Calculated properties

Task: estimate the RPBE//rev-vdW-DF2 result for the reaction SiHN(CH3)2* → SiN(CH3)2* + H* on Si-terminated tetragonal MoSi2(112) (remark: the surface itself rearranges; a lower path, on which other bonds change too, may exist; the barrier may be too low, as DFT didn't follow the whole path).
Answer: activation barrier from the adsorbed reactant 0.66 eV

Task: estimate the r2SCAN ΔSCF result for the O-O pair (O_C–O_C) in cubic diamond (C) (charge -2, atom: C with 3 C at 1.45 to 1.47 Å, 2.2 Å from the defect) (remark: such values missed their lab check).
Answer: core-level C 1s binding-energy shift (relative to the perfect crystal) -5.51 eV, initial-state part of the C 1s shift (relative to the perfect crystal) -5.15 eV and final-state (screening) part of the C 1s shift (relative to the perfect crystal) -0.36 eV

Task: estimate the PBE0-D3(BJ)//ωB97X-D3(BJ) result for the gas-phase dissociative electron attachment e⁻ + Si(OMe)3(OPh) → Si(OMe)3 + OPh⁻ (remark: not checked against measurements).
Answer: thermochemical threshold energy at 0 K 2.18 eV

Task: estimate the HSE06 on r2SCAN geometries result for an O atom (bonded to 4 In at 2.14 to 2.23 Å) (the higher in coupling of 2 such) in amorphous In₂O₃ (melt-quench model no. 3, without defects) (remark: such values missed their lab check; a learned potential made the glass; the sign means little, as η is near 1).
Answer: quadrupole coupling C_Q of ¹⁷O 1.70 MHz

Q: What does HISS give for a N self-interstitial in β-Si₃N₄ (net spin moment: 1 μB for charge -2, 0 μB for charge -3, metastable defect configuration for charge -2) (remark: one charge is never the lowest (negative U); an unsure charge correction; such values missed their lab check)?
A: The vertical emission energy if radiative (electron capture at charge -2) is 2.98 eV, the vertical photoionization energy (electron release from charge -3) is 5.05 eV, the vertical emission energy if radiative (hole capture at charge -3) is 1.58 eV and the vertical photoionization energy (hole release from charge -2) is 3.64 eV.

Q: What does r2SCAN+rVV10 give for t-ZrO₂:Cd (P42/nmc) with 6.25% Cd on the cation sublattice and 3.12% charge-compensating V_O on the O sublattice (relaxed lattice parameters and positions (zero stress), one Zr₃₀Cd₂O₆₂ SQS, no configurational averaging)?
A: The density is 6.097 g/cm³ and the effective polar phonon frequency is 213 cm-1.

Q: What does r2SCAN meta-GGA give for a Ga atom (bonded to 5 O; to 6 O without the defect; 2.25 Å from the defect) at an O vacancy (charge 0; the missing O was bonded to 2 In, 1 Ga and 1 Zn; nearest metals In at 1.8 Å, Zn at 1.9 Å, Ga at 2.2 Å, In at 2.7 Å and Zn at 3.2 Å) in amorphous InGaZnO4 (remark: not checked against measurements; a learned potential made the glass; with the core hole its sign may differ)?
A: The initial-state Ga 1s binding-energy shift (relative to its element's mean in the defect-free film) is -0.07 eV and the initial-state Ga 1s binding-energy shift (relative to the same atom without the defect) is 0.39 eV.

Q: What does HSE06 hybrid DFT give for a vacancy of Mg in MgO [Fm-3m] (charge +1, spin 3/2, about C2v symmetry, nucleus: O with 5 Mg at 2.12 to 2.23 Å, 2.97 Å from the atom with the most spin) (remark: HSE06, which gave the structure, may spread the hole too far)?
A: The net p spin on the atom (in its PAW sphere) is 0.588 electrons.

Q: What does PBE0-D3(BJ)/SMD//B3LYP-D4 with 12 explicit outer waters give for Cu(H₂O)₄+ + C₅HF₆O₂- = Cu(C₅HF₆O₂)(H₂O)₂ + 2 H₂O (in aqueous solution) (ligand, in any protonation state: hexafluoroacetylacetonate) (remark: the same calculation in ωB97M-V/SMD missed its lab check; the method's mean absolute error on like measurements is 2.2 log units)?
A: The log10 of the binding constant at 25 °C is 3.9.

Q: What does ωB97M-V//ωB97X-D3(BJ) give for the gas-phase protolysis MoCp(CO)2(NO) + CH3OH → Mo(CH3O)(CO)2(NO) + CpH?
A: The Eckart tunneling factor at the highest transition state (100 °C) is 1, the Eckart tunneling factor at the highest transition state (200 °C) is 1, the Eckart tunneling factor at the highest transition state (300 °C) is 1 and the Eckart tunneling factor at the highest transition state (400 °C) is 1.

Q: What does r2SCAN meta-GGA give for substitutional C on the Ga site at the Ga-core 90° Shockley partial in GaAs [No. 216] (Burgers vector 1/6⟨112⟩, line along ⟨110⟩, glide plane (111), core structure: glide set, with the double-period reconstruction, one defect per 16.0 Å of line) (remark: this method missed its lab check in Si; includes the potential of a charged line, which depends on the cell)?
A: The binding energy to the dislocation (positive if they attract, charge +1) is 1.23 eV.

Q: What does r2SCAN with semicore states give for an O atom (bonded to 1 Ga and 3 Zn at 1.87 to 2.04 Å) in amorphous In-Ga-Zn oxide (In:Ga:Zn = 1:1:4) (defect-free, quenched sample 3) (remark: such values missed their lab check; a learned potential made the glass)?
A: The quadrupole coupling C_Q of ¹⁷O is 2.44 MHz.

Q: What does r2SCAN+rVV10 give for a slab model of the orthorhombic Pca21 HfO₂ (001) surface (free-standing, 6 cation layers) (polar axis c, 1×2 cell, with 2 × (OH⁻ added on the positive face and H⁺ added on the negative face), doped with 1 La for Hf and 1 F for O per 52 Å² cell, dopants in the outermost cation layer at the polarization's positive face) (remark: not checked against measurements)?
A: The mean effective coordination number of La is 5.1, the mean bond length of La is 2.402 Å, the mean Bader charge of La is 2.19 e, the mean number of cations bound to F is 3, the mean bond length of F is 2.540 Å and the mean Bader charge of F is -0.79 e.

Q: What does LAK on r2SCAN geometries give for an In atom (neighbours O at 2.18, 2.18, 2.23, 2.25, 2.25 and 2.32 Å; nearest metal Ga at 3.05 Å; 2.59 Å from the defect) at interstitial H (charge +1; as a hydroxyl; nearest metals In at 2.6 Å, In at 2.6 Å, In at 2.7 Å, In at 3.1 Å and In at 3.3 Å) in a-InGaZnO (In:Ga:Zn = 3:1:2) (remark: such values missed their lab check, which had only other elements; a learned potential made the glass)?
A: The quadrupole coupling C_Q of ¹¹⁵In is 118 MHz and the field-gradient asymmetry η is 0.60.

Q: What does HSE06-D3(BJ)//r2SCAN+rVV10 give for the reaction Hf(NMe2)4 → Hf(NMe2)3* + NMe2* (dissociative adsorption) on bare hexagonal La2O3(0001) (1.20 nm² cell) (remark: not checked against measurements)?
A: The adsorption energy before reaction (negative if bound) is -3.09 eV, the reaction energy (from the separated reactants to the product) is -2.13 eV and the reaction energy (from the separated reactants to the product, at the best site found) is -2.39 eV.

Q: What does rev-vdW-DF2 give for the reaction cyclo[CCHCHCHCHCH]* → cyclo[CCCHCHCHCH]* + H* on Rh(111) (remark: not checked against measurements)?
A: The reaction energy (each species adsorbed separately) is 0.38 eV.

Task: estimate the r2SCAN-D4/SMD//B3LYP-D4 with 12 explicit outer waters result for the aqueous-phase association [Hf(OH)₄(H₂O)₂] + HF ⇌ [HfF(OH)₃(H₂O)₃] (remark: not checked against measurements, and ωB97M-V/SMD's mean absolute error on binding constants is 1.8 log units).
Answer: log10 of the equilibrium constant at 25 °C 7.3

Task: estimate the B2GP-PLYP-D3(BJ)//ωB97X-D3(BJ) result for the electron-impact fragmentation of GaCl(AsH₃) gas into the cation Ga(AsH₃)⁺ and the atomic anion Cl⁻ (remark: not checked against measurements).
Answer: thermochemical threshold energy at 0 K 6.53 eV

Q: What does DFT (PBEsol) give for interstitial B at the Σ9 (221)[1-10] symmetric tilt grain boundary in fluorite CoSi2 (solute coverage of one atom per 1.27 nm²) (remark: not checked against measurements)?
A: The Rice-Wang change in the work of separation per solute atom (negative if embrittling) (solute at its most stable site on either fracture surface) is -0.24 eV.

Q: What does PBEsol on rescaled r2SCAN geometries give for a free-standing 0.45 nm diameter [100] nanowire of Al [Fm-3m] (4 atoms per repeat) (remark: not checked against measurements; run without spin, though it may be magnetic)?
A: The excess energy over the bulk crystal (0 K) is 1.374 eV/atom and the excess energy per nominal surface area (0 K) is 1.54 J/m².

Q: What does LAK on r2SCAN geometries give for an O atom (bonded to 2 In and 1 Ga; 3.73 Å from the defect) at interstitial H (charge +1; as a hydroxyl; nearest metals Ga at 2.3 Å, Ga at 2.5 Å, Zn at 2.6 Å, In at 2.7 Å and Zn at 3.2 Å) in a-InGaZnO (In:Ga:Zn = 2:2:1) (remark: such values missed their lab check; a learned potential made the glass)?
A: The quadrupole coupling C_Q of ¹⁷O is 3.19 MHz.

Task: estimate the LAK on r2SCAN geometries result for 4H-SiC (P63mc) with Te on 6.25% of the C sites (3.0×10²¹ cm⁻³) (periodic array of neutral dopants, site beside 4 Si (hexagonal), at the undoped r2SCAN lattice, site symmetry 3m, no spin-orbit coupling) (remark: not checked against measurements; another form is close in energy, and other methods may prefer it; the valence band edge is ill-defined).
Answer: calculated mean energy of the Te p level in the gap (above the valence band edge) 0.67 eV, calculated bottom of the Te p level in the gap (above the valence band edge) 0.33 eV, calculated top of the Te p level in the gap (above the valence band edge) 1.16 eV, filling of the Te p level in the gap 100 % and share on Te of the Te p level in the gap 39 %

Q: What does HISS give for self-trapped holes (a peroxide at charge +2) in amorphous In-Zn oxide (In:Zn = 1:3) (on atoms within a few Å of an O site at the top of the valence band, originally bonded to Zn at 1.93 Å, Zn at 2.03 Å, In at 2.09 Å) (remark: a learned potential made the glass; not checked against measurements, and a related check on crystals missed; a single hole may be bound too weakly; one site in one model)?
A: The effective correlation energy U is -0.61 eV.

Q: What does scalar-relativistic r2SCAN give for an isolated system of one neutral rhodium atom and one neutral tellurium atom (lowest-energy spin-unrestricted solution found) (remark: spin-contaminated, so the true ground state's may differ)?
A: The net number of unpaired spins (0.5 Å apart) is 1 and the net number of unpaired spins (0.7 Å apart) is 1.